Simulation summary

When Sr/1H-MoSe2 monolayer with one upper-face Se monovacancy (one Sr atom, no substrate) (at the transition state for passing through) is calculated with r2SCAN+rVV10, the deformation energy of the sheet is 5.95 eV.